Simulation summary

At the WC level, InAlN2 (No. 160) shows an energy of formation of -0.77 eV per atom.
According to LDA, In5AlP4As2 (No. 156) ((0001)-plane biaxial strain: -1%) has a calculated band gap of 0.36 eV.
At the rev-vdW-DF2 level, WMo3Te8 (No. 44) (under uniaxial strain of -1.5% in the [100] direction) shows a lattice constant a of 3.482 Å, a lattice constant b of 28.22 Å, a lattice constant c of 6.142 Å, a density of 8.212 g/cm³, a mean distance to the nearest neighbour of 2.725 Å and a shortest distance from Mo to its first shell of neighbours of 2.724 Å.
According to PBE, InAl2P3 (No. 25) ((010)-plane biaxial strain: -3.6%) has a longest distance from Al to its first shell of neighbours of 2.394 Å and a strain normal to the (010) plane of 2.582 %.
At the PET-MAD-S 1.6 (machine-learned potential) level, Zn6SeTe5 (No. 164) (remark: without LO-TO splitting) shows a top optical phonon of 158 cm⁻¹.
According to PBE+D3(BJ), 3R-MoS2 (at p = 6 GPa) has a change in volume of -8.014 %.
At the PBE level, Ge2HfN4 (Pm) (+1.5% biaxial strain in the (010) plane) shows a mean electron mass of 0.28 electron masses.
According to Stillinger-Weber (force field), Zn2SeTe (P-4m2) (remark: without LO-TO splitting) has a top optical phonon of 314 cm⁻¹.
According to PBEsol, TaNb2VO10 (No. 6) ((001)-plane biaxial strain: -0.75%) has a lattice constant a of 3.895 Å, a lattice constant b of 3.744 Å, a lattice constant c of 12.73 Å, a density of 5.168 g/cm³, a mean distance to the nearest neighbour of 1.828 Å and a shortest distance from V to its first shell of neighbours of 1.605 Å.
At the PBEsol level, Al2InGaO6 (R3) (+1.6% uniaxial strain along [11-20], other dimensions held) shows an energy relative to the unstrained cell of 2.731 meV/atom and a uniaxial stress, positive in tension of 6.071 GPa.
At the r2SCAN level, LiPd2Sn (No. 225) shows an energy of formation of -0.65 eV per atom.
At the r2SCAN level, Sr2PdAu3Ge4 (I212121) shows a volume of 21.0 Å³ per atom.
Experiment gives unstrained Ni3Si (Pm-3m) a band gap of 0 eV (metallic, no gap). According to PBE, beta1-Ni3Si ((111)-plane biaxial strain: +1.2%) has a calculated band gap of 0.00 eV.
At the MACE-MPA-0 (machine-learned potential) level, Cs2SnBr4Cl2 (I4/mmm) shows an energy of formation of -1.50 eV per atom.
At the PBE+D3(BJ) level, Bi4PO4Cl (No. 12) shows a calculated band gap of 0.48 eV.
At the PBE level, an ultrathin sheet of W3Se5S (remark: doubtful) shows an ionization potential of 5.29 eV.